Simulation summary

| Compound | System | Functional | Remark | Principal ²⁷Al hyperfine coupling of smallest magnitude [MHz] | Intermediate-magnitude principal component of A(²⁷Al) [MHz] | Principal ²⁷Al hyperfine coupling of largest magnitude [MHz] |
|---|---|---|---|---|---|---|
| AlN | silver on the aluminum site, charge +1, spin 3/2, about C3v symmetry, nucleus: Al with 4 N at 1.87 to 1.90 Å, 3.13 Å from the atom with the most spin, mean of 3 alike | HSE06 | the isotropic part lacks core polarization | -3.95 | -5.07 | -5.41 |